Calculated properties

cubic Ru₂VTa in No. 225; r2SCAN; volume per atom: 14.8 Å³ per atom
wulfenite (MoPbO₄) in No. 88, start: r²SCAN; GW (G₀W₀@r²SCAN); calculated bandgap energy: 4.17 eV
hexagonal AlPtTi in No. 194; r2SCAN; ρ: 9.81 g/cc; E_compound − E_competing phases: 15 meV atom⁻¹; E_coh per atom: 5.62 eV per atom; total density of states (TDOS) at E_F: 0.62 per eV per atom
rhombohedral ScKO₂ in No. 166; HSE06; calculated minimum direct band gap: 5.90 eV; ρ: 3.52 g/cc; E_compound − E_competing phases: -94 meV atom⁻¹ [observed: density 3.46 g/cm³ (α-NaFeO2 type, powder)]
monoclinic Si₂OI₂ in No. 12; HSE06; calculated minimum direct band gap: 1.31 eV
tetragonal LaSrON in No. 109; G₀W₀@r²SCAN; minimum direct band gap E_g (G0W0 on r2SCAN): 1.96 eV; offset of the smallest direct gap above the band gap in G0W0 starting from r2SCAN: 0.07 eV
orthorhombic MoZrSi in No. 62; r2SCAN; solar absorption efficiency of a flat surface: 44 %; LSPR quality factor −ε′/ε″ (λ = 450 nm): 0.00; spectral reflectance at 450 nm: 50 %; reflectance difference between polarizations at 450 nm: 4 points
YZnPS in P3m1; Slack's formula on r²SCAN's elastic constants; κ_lat at 300 K from Slack's equation: 13.6 W/m·K
orthorhombic MgCs₂Br₄ in No. 62; r2SCAN; r2SCAN high-frequency relative permittivity: 2.60
orthorhombic ZrMg₂S₄ in No. 65, gap: own, wavelength: 589, thickness: 500; r²SCAN with independent particles and LDA's gap, at 589 nm; 589 nm refractive index: 2.80; birefringence at 589 nm: 0.644
tetragonal Sn₂Cs₃I₂Br₅ in No. 139; r²SCAN+rVV10; ρ: 4.25 g/cc; E_compound − E_competing phases: -1 meV atom⁻¹; E_coh per atom: 3.03 eV per atom
hexagonal Hg₃Li₅ in No. 193; a learned potential, harmonic, on a structure that the potential relaxed and DFT didn't; lowest zone-center optical phonon frequency (MLIP, imaginary shown as negative): 33 cm-1; highest Γ-point phonon frequency without LO-TO splitting (machine-learning potential): 450 cm-1; lowest vibrational wavenumber among modes that double the unit cell (machine-learned force field, negative when imaginary): 22 cm-1; largest imaginary phonon frequency from a machine-learning potential (given as negative, 0 if none): 0 cm-1; highest phonon wavenumber calculated with a machine-learning force field: 450 cm-1; average phonon frequency from a machine-learning interatomic potential: 192 cm-1
LaPSeS3 in Pnnm; r2SCAN; r2SCAN high-frequency relative permittivity: 5.84
tetragonal BiSnNa₂ in No. 123; r²SCAN+rVV10, for the best-conducting or the mean polarisation; lowest plasmon resonance energy (max-conductivity or avg. polarization): 3.59 eV
monoclinic Nb₂O₅ in No. 5; r2SCAN; ρ: 5.55 g/cc; E_compound − E_competing phases: 354 meV atom⁻¹; E_coh per atom: 6.40 eV per atom [observed: Nb2O5 (phase not stated): density 4.47 g/cm³ (given as specific gravity), cohesive energy 6.79 eV per atom]
rhombohedral GaScBi₂O₆ in No. 146; HSE06; static dielectric constant ε_0: 29.2
cubic PdTaCu₃Te₄ in No. 215, temperature: 300, bands: hse06, carriers: electrons, doping: 19; phonons at Γ and the response to a field (r²SCAN); total (electronic + ionic) dielectric constant passed to AMSET: 12.8; effective polar phonon energy: 11 meV
Sn2SbTe in R-3m; r²SCAN, for the best-conducting or the mean polarisation; lowest plasmon resonance energy (max-conductivity or avg. polarization): 15.12 eV
hexagonal CuMo₂B₃ in No. 187; r2SCAN; enthalpy of formation: -0.09 eV per atom
monoclinic ScSbO₄ in No. 13; r2SCAN; ρ: 5.48 g/cc; E_compound − E_competing phases: -87 meV atom⁻¹; E_coh per atom: 5.55 eV per atom
rhombohedral Zn₈Rh₉Y₂ in No. 166; r2SCAN; enthalpy of formation: -0.44 eV per atom
NiAs-type BiNi; r²SCAN+rVV10; maximum directional plasma frequency ω_p,max: 6.78 eV; ħω_p,max − ħω_p,min: 1.09 eV
tetragonal InK₄Br₅ in No. 87; vdW-DF-cx; ρ: 3.12 g/cc; E_compound − E_competing phases: 10 meV atom⁻¹
BaI2 in P-62m; r2SCAN; d_h: 0.0 pC/N; highest piezoelectric charge constant in shear: 69.5 pC/N; max. thickness-shear k²: 26.3 %
Ca2Mg14Ag3 in R-3m, wavelength: 350, thickness: 10; PBEsol, from the optical spectrum; intraband plasma frequency: 4.39 eV
orthorhombic MoVTiB₂ in No. 26; phonons alone in r²SCAN, at 300 K; r2SCAN electron mean free path at 300 K: 19.8 nm
monoclinic Mg₂K₂TeO₆ in No. 12; r2SCAN; magnetic moment per atom: 0.00 μB per atom
MgGa2Br8 in P-3m1; r²SCAN+rVV10; enthalpy of formation: -1.11 eV per atom
orthorhombic ThGe₂ in No. 63; r2SCAN; solar absorption efficiency of a flat surface: 43 %; LSPR quality factor −ε′/ε″ (λ = 300 nm): 0.15; spectral reflectance at 300 nm: 49 %; daylight transmittance at a film thickness of 10 nm: 25 %; reflectance difference between polarizations at 300 nm: 7 points; principal plasma energy ratio ħω_p,mid/ħω_p,max: 0.89
trigonal CuLi₃Br₃Cl in No. 156; r2SCAN; enthalpy of formation: -1.46 eV per atom
rhombohedral CoCuSm₂O₆ in No. 148; r2SCAN (remark: 4f levels left out); calculated bandgap energy: 0.47 eV
CsMn4As3 in P4/mmm; HSE06; calculated bandgap energy: 1.16 eV